Computed values

Compound & Space group & System & Method & Remark & Result \\
\hline
TiPd5Cu2 & I4/mmm & - & HSE12 & - & near-Fermi-level density of states (DOS, window half-width ≈ 0.2 eV) 0.252 states/eV per atom \\
lithium manganese(II) phosphate & Cmcm, no. 63 & point defect $\mathrm{Cu_{Mn}}$, 1 in 4 & BEEF-vdW & not the ground state; doubtful: it includes the strain energy of another functional's geometry & energy of substitution 2.45 eV \\
AgCu & P4/nmm & (101) surface, 8.3 Å film & HISS & doubtful: it includes the strain energy of another functional's geometry & surface formation energy 1.11 J/m2 \\
Y-Ru-Pt compound Y$_4$RuPt$_3$ & P4/mmm, no. 123 & point defect $\mathrm{V_{Pt}}^{×}$ (site 2 of 2), 32-atom cell & r²SCAN & - & average outward displacement of the defect's nearest neighbors -0.002 Å \\